r2SCAN run on CaV2O5 (No. 59), S dopant on an O site (S_O) (next to 1 V), 1 of 20 replaced (remark: not the ground state) finished: net spin moment of the cell = 8 μB, largest spin moment on one atom = 0.943 μB
v2-sregTM run on ZrCd (No. 129), (110) slab, t_film = 4.3 Å finished: work function = 3.79 eV
r2SCAN run on Y2SbTe (No. 123), (110) slab, t_film = 12.2 Å finished: work function = 3.18 eV
PBEsol+D3 run on MgZn2S3 (No. 36) (remark: doubtful: it includes the strain energy of another functional's geometry) finished: formation energy = -1.08 eV per atom
PET-MAD-S 1.6+D3(BJ) (machine-learned potential) run on ordered In0.25Ga0.75Se (No. 10) finished: formation energy = -0.67 eV per atom
LDA run on Tl2Cu2SnSe4 (No. 42), (110) slab, t_film = 4.0 Å finished: ionization energy = 5.30 eV
HSE06 run on Nb3WSeTe7 (No. 8), Ta dopant on a Nb site (Ta_Nb) (site 2 of 3), 1 of 9 replaced finished: density of states within about 0.4 eV of the Fermi level = 0.506 states/eV per atom
optPBE-vdW run on Au3Cd5 (No. 15), Zn dopant on a Cd site (Zn_Cd) (6-fold site), 1 of 20 replaced finished: substitution energy = -0.14 eV
LDA run on FeIrMnAl (No. 216) finished: density of states within about 0.4 eV of the Fermi level = 1.037 states/eV per atom, spin polarisation near the Fermi level = 20.39 %, largest spin moment on one atom = 2.345 μB
PBEsol run on BaPd2GeAs (No. 139), (100) slab, t_film = 6.6 Å finished: surface energy = 1.03 J/m²
PBEsol run on Cs2GeI4 (No. 139), neutral missing Cs atom (v_Cs), 35-atom simulation cell finished: calculated widest gap near the Fermi level = 0.851 eV, calculated gap between filled and empty levels = 0.000 eV
vdW-DF2 run on sanguite (KCuCl3) (P21/c), (001) surface, 8.6 Å film (remark: not the ground state) finished: largest spin moment on one atom = 0.178 μB